Calculations on tetragonal Mn1 Ni9 Sb2 (P4/mmm, tetragonal) with r2SCAN meta-GGA yield a log moment slope with log volume of 1.28 and a hydrostatic bulk modulus of 183 GPa.

Calculations on trigonal Ag1 Ba6 Ir1 (P-31c, trigonal) with r2SCAN meta-GGA yield a log moment slope with log volume of -0.02 and a hydrostatic bulk modulus of 11.6 GPa.

With r2SCAN meta-GGA, we obtain for VWPd6 (P-6m2) a log moment slope with log volume of 1.72 and a hydrostatic bulk modulus of 212 GPa.

Calculations on tetragonal Al2 Ir1 O6 (P4$_2$/mnm, tetragonal) with r2SCAN meta-GGA yield a log moment slope with log volume of 1.47 and a hydrostatic bulk modulus of 244 GPa.

Calculations on tetragonal Ir2 Pt1 Ti3 (P4/mmm, tetragonal) with r2SCAN meta-GGA yield a log moment slope with log volume of 1.67 and a hydrostatic bulk modulus of 225 GPa.

With r2SCAN meta-GGA, we obtain for tetragonal Au2 Ti3 (I4/mmm, tetragonal) a log moment slope with log volume of 1.01 and a hydrostatic bulk modulus of 139 GPa.

With r2SCAN meta-GGA, we obtain for FeNi5Pd2 (I4/mmm) a log moment slope with log volume of 0.56 and a hydrostatic bulk modulus of 203 GPa.

With r2SCAN meta-GGA, we obtain for tetragonal In1 Mg4 Y5 (P4/mmm, tetragonal) a log moment slope with log volume of 1.78 and a hydrostatic bulk modulus of 47.3 GPa.